Q: What does r2SCAN meta-GGA give for Zr11Sn (space group P63/mmc) (no spin)?
A: The theoretical energy band gap is 0.00 eV.

Task: estimate the r2SCAN meta-GGA result for InSr3As3 (space group Cmce, #64).
Answer: volume per atom 30.7 Å³/atom

Q: What does r2SCAN meta-GGA give for PaTc2Ga (space group Fm-3m)?
A: The net spin moment is 0.00 μB per atom.

Q: What does r2SCAN+rVV10 give for AlCuTeSe (space group Cc, #9)?
A: The theoretical min. direct gap is 1.54 eV.

Q: What does r2SCAN meta-GGA give for Pb2GaCo3 (space group P6/mmm, #191)?
A: The volume per atom is 18.3 Å³/atom.

Task: estimate the r2SCAN+rVV10 result for UPbBa2O6 (space group R-3, #148).
Answer: volume per atom 17.4 Å³/atom

Q: What does BEEF-vdW give for Gd3Ga5O12 (space group Ia-3d)?
A: The net spin moment is 0.00 μB per atom.

Task: estimate the GGA-PBEsol result for the (10-11) surface of WC-type ZrSe.
Answer: E_surf 1.51 J/m^2

Task: estimate the r2SCAN meta-GGA result for Mo8TiZr3O32 (space group C2, #5).
Answer: electronic contribution to the dielectric constant from r2SCAN 4.79

Task: estimate the r2SCAN meta-GGA result for Fe4ZrY (space group F-43m, #216).
Answer: G-modulus 70 GPa and tensile modulus 174 GPa

Task: estimate the r2SCAN meta-GGA result for Au2Th (space group P6/mmm, #191).
Answer: area fraction of {0001} facets in the Wulff shape 2.8 %

Task: estimate the r2SCAN meta-GGA result for interstitial P in WC-type NbN (space group P-6m2).
Answer: binding energy of a single interstitial P atom -9.87 eV, volume change on inserting one P atom 16.5 Å^3 and change in total magnetic moment of the cell on adding one P atom 0.58 μ_B